GeCl2F (space group I4/mmm, No. 139) by GW (G₀W₀@HSE06) → calculated direct band gap 4.137 eV
LaIrAs (space group I4_1md, No. 109), ε = -4.5% along [100], all other strain components zero by MACE-MPA-0 (machine-learned potential) → strain energy 19.90 meV per atom, uniaxial stress (+ tensile, − compressive) -6.749 GPa